Compound; Symmetry; Method; Result
tetragonal Nb1 Pd12 Zr3; P4/mmm, tetragonal; r2SCAN; "zirconium 4d occupation number per atom 2.8; normalized first moment of the occupied Zr 4d projected density of states about EF -4.01 eV; niobium 4d occupation number per atom 4.0; normalized first moment of the occupied Nb 4d projected density of states about EF -3.20 eV; palladium 4d occupation number per atom 9.2; normalized first moment of the occupied Pd 4d projected density of states about EF -4.08 eV"
tetragonal Au1 Fe2 Ni1; P4/mmm, tetragonal; r2SCAN; "iron 3d occupation number per atom 6.7; normalized first moment of the occupied Fe 3d projected density of states about EF -3.03 eV; nickel 3d occupation number per atom 8.8; normalized first moment of the occupied Ni 3d projected density of states about EF -2.22 eV; gold 5d occupation number per atom 9.6; normalized first moment of the occupied Au 5d projected density of states about EF -5.80 eV"
monoclinic ordered K1.5Na0.5ThO3; C2/c, monoclinic; r2SCAN; "potassium 3p occupation number per atom 6.0; centroid of the occupied K 3p PDOS (E_VBM = 0) -12.27 eV; thorium 6d occupation number per atom 1.5; centroid of the occupied Th 6d PDOS (E_VBM = 0) -1.84 eV; thorium 5f occupation number per atom 0.7; centroid of the occupied Th 5f PDOS (E_VBM = 0) -0.80 eV"
monoclinic B2 Ba2 O6 Sr1; C2/m, monoclinic; r2SCAN; "barium 5p occupation number per atom 5.9; centroid of the occupied Ba 5p PDOS (E_VBM = 0) -10.77 eV; boron 2p occupation number per atom 1.1; centroid of the occupied B 2p PDOS (E_VBM = 0) -3.78 eV; oxygen 2p occupation number per atom 5.1; centroid of the occupied O 2p PDOS (E_VBM = 0) -2.13 eV"
cubic Fe6 Sn23; Fm-3m, cubic; r2SCAN; "iron 3d occupation number per atom 6.8; normalized first moment of the occupied Fe 3d projected density of states about EF -2.64 eV; tin 5s occupation number per atom 1.6; normalized first moment of the occupied Sn 5s projected density of states about EF -6.86 eV; tin 5p occupation number per atom 2.5; normalized first moment of the occupied Sn 5p projected density of states about EF -3.45 eV"
monoclinic C13H9BrN2O2; P2_1, monoclinic; r²SCAN+rVV10; "carbon 2p occupation number per atom 2.7; centroid of the occupied C 2p PDOS (E_VBM = 0) -5.16 eV; hydrogen 1s occupation number per atom 0.7; centroid of the occupied H 1s PDOS (E_VBM = 0) -6.24 eV; oxygen 2p occupation number per atom 4.6; centroid of the occupied O 2p PDOS (E_VBM = 0) -4.62 eV"
chalcopyrite ZnSiAs2; -; r2SCAN; "zinc 3d occupation number per atom 10; centroid of the occupied Zn 3d PDOS (E_VBM = 0) -6.98 eV; silicon 3p occupation number per atom 2.4; arsenic 4s occupation number per atom 1.6; centroid of the occupied As 4s PDOS (E_VBM = 0) -11.10 eV; arsenic 4p occupation number per atom 4.0"
hexagonal Ge1 Mg2 Pt3; P6_3/mmc, hexagonal; r2SCAN; "platinum 5d occupation number per atom 9.1; normalized first moment of the occupied Pt 5d projected density of states about EF -3.77 eV; germanium 4s occupation number per atom 1.6; normalized first moment of the occupied Ge 4s projected density of states about EF -9.30 eV; germanium 4p occupation number per atom 3.1; normalized first moment of the occupied Ge 4p projected density of states about EF -4.68 eV"
rhombohedral Na3 Sc3 Se8 Sn1; R-3m, rhombohedral; r²SCAN+rVV10; "scandium 3d occupation number per atom 1.6; tin 5s occupation number per atom 1.2; centroid of the occupied Sn 5s PDOS (E_VBM = 0) -7.45 eV; tin 5p occupation number per atom 2.1; selenium 4p occupation number per atom 4.8; centroid of the occupied Se 4p PDOS (E_VBM = 0) -2.00 eV"
tetragonal Ba2 Mg3 Sc1 Sn4; P-4m2, tetragonal; r2SCAN; "barium 5p occupation number per atom 6.0; normalized first moment of the occupied Ba 5p projected density of states about EF -14.34 eV; scandium 3d occupation number per atom 1.7; normalized first moment of the occupied Sc 3d projected density of states about EF -1.85 eV; tin 5s occupation number per atom 1.7; normalized first moment of the occupied Sn 5s projected density of states about EF -7.53 eV"
monoclinic La3 Ni3 Si1; C2/m, monoclinic; r2SCAN; "silicon 3p occupation number per atom 3.0; normalized first moment of the occupied Si 3p projected density of states about EF -3.03 eV"
rhombohedral Si1 Te3 Ti1; R-3, rhombohedral; r²SCAN+rVV10; "titanium 3d occupation number per atom 2.7; centroid of the occupied Ti 3d PDOS (E_VBM = 0) -1.67 eV; silicon 3p occupation number per atom 2.6; tellurium 5s occupation number per atom 1.8; centroid of the occupied Te 5s PDOS (E_VBM = 0) -11.21 eV; tellurium 5p occupation number per atom 4.4"